DFT results

Si5H12 adsorbed on bare Cu(111), coverage 1.14 per nm², reacted: split into Si5H11 (on Cu) and H (on Cu), 1 Si-H bond opened by r2SCAN+rVV10 (remark: this method missed its lab check; other products may be lower) => reactive adsorption energy from the gas (negative if exothermic) -3.15 eV
HBr/Ta(110), clean surface, coverage 0.81 per nm², reacted: split into Br (on Ta) and H (on Ta), 1 Br-H bond opened by rev-vdW-DF2 (remark: the same calculation in r2SCAN+rVV10 missed its lab check; other products may be lower) => reactive adsorption energy from the gas (negative if exothermic) -3.64 eV
butanal adsorbed on amorphous SiO2 with 2.1 OSiMe3 and 2.1 OH per nm², coverage 0.69 per nm², reacted: C5H11O (with CH3 from the surface, on Si) by ωB97M-V//r2SCAN+rVV10 (remark: not checked against measurements; one small patch, and a learned potential made the glass; the surface is metastable, as it has a lower form; other products may be lower) => reactive adsorption energy from the gas (negative if exothermic) -1.96 eV
tBuCOOH adsorbed on bare TiN(100), coverage 0.86 per nm², reacted: split into C5H9O2 (on Ti) and H (on Ti), 1 O-H bond opened by vdW-DF2 (remark: the same calculation in r2SCAN+rVV10 missed its lab check; other products may be lower) => reactive adsorption energy from the gas (negative if exothermic) -2.41 eV
MoO<sub>2</sub>Cl<sub>2</sub>/Co(0001), clean surface, coverage 1.19 per nm², reacted: split into MoO2Cl (on Co) and Cl (on Co), 1 Mo-Cl bond opened by r2SCAN+rVV10 (remark: this method missed its lab check; other products may be lower) => reactive adsorption energy from the gas (negative if exothermic) -3.09 eV
H<sub>2</sub>Se/Mo(110), clean surface, coverage 0.89 per nm², reacted: split into Se (on Mo) and 2 × H (on Mo), 2 Se-H bonds opened by RPBE (remark: the same calculation in r2SCAN+rVV10 missed its lab check; other products may be lower) => reactive adsorption energy from the gas (negative if exothermic) -4.14 eV
ethanethiol molecule adsorbed on the clean (10-10) surface of AlN, coverage 1.08 per nm², reacted: split into C2H5S (on Al) and H (on N), 1 S-H bond opened by RPBE-D3//r2SCAN+rVV10 (remark: not checked against measurements; other products may be lower) => reactive adsorption energy from the gas (negative if exothermic) -2.96 eV
RuO4 adsorbed on Si(100)-(2×1), with one Cl on each dimer atom, coverage 0.85 per nm², reacted: split into Ru (on Si) and 4 × O (on Si), 4 Ru-O bonds opened by r2SCAN+rVV10 (remark: not checked against measurements; other products may be lower) => reactive adsorption energy from the gas (negative if exothermic) -7.26 eV
CF<sub>2</sub>/hydroxylated m-ZrO<sub>2</sub>(-111), bridging OH density 4.5 nm⁻², coverage 0.75 per nm², reacted: split into CHOF (with OH from the surface, on Zr) and F (on Zr), 1 C-F bond opened by rev-vdW-DF2//r2SCAN+rVV10 (remark: not checked against measurements; other products may be lower) => reactive adsorption energy from the gas (negative if exothermic) -1.81 eV
SiI<sub>4</sub> adsorbed on hydroxylated m-HfO<sub>2</sub>(-111), 2.3 terminal + 2.3 bridging OH nm⁻², coverage 0.76 per nm², reacted: split into SiI3 (on Hf and O) and I (on Hf), 1 I-Si bond opened by RPBE-D3//r2SCAN+rVV10 (remark: not checked against measurements; other products may be lower) => reactive adsorption energy from the gas (negative if exothermic) -2.21 eV
SiCl<sub>4</sub> precursor or reactant on a fluorinated hexagonal wurtzite ZnO(10-10) surface with 11.9 fluorine atoms per nm², coverage 0.75 per nm², reacted: split into SiCl3 (on O) and Cl (on Zn), 1 Si-Cl bond opened by ωB97M-V//r2SCAN+rVV10 (remark: not checked against measurements; the surface is metastable, as it has a lower form; other products may be lower) => reactive adsorption energy from the gas (negative if exothermic) -1.74 eV
XeF<sub>2</sub>/Ge(100)-p(2×2), clean surface with buckled dimers, coverage 0.78 per nm², reacted: split into Xe (unbound) and 2 × F (on Ge), 2 Xe-F bonds opened by rev-vdW-DF2//r2SCAN+rVV10 (remark: the same calculation in r2SCAN+rVV10 missed its lab check) => reactive adsorption energy from the gas (negative if exothermic) -5.60 eV